crystal & system & theory & bromine-hafnium distance in the transition-state geometry, for the bond that forms [Å] & boron-fluorine distance in the transition-state geometry, for the bond that forms [Å] & r(B-Br) at the TS, bond broken [Å] & r(F-Hf) at the TS, bond broken [Å] & lower bound on the imaginary-mode wavenumber of the transition state [cm^-1] \\
\hline
HfF4(100) & ligand transfer F* + BBr3 → Br* + BFBr2, which hands Br to a top Hf atom (originally bonded to 6 F), 1.52 nm² cell & r2SCAN+rVV10 & 2.83 & 1.98 & 2.05 & 1.98 & 220 \\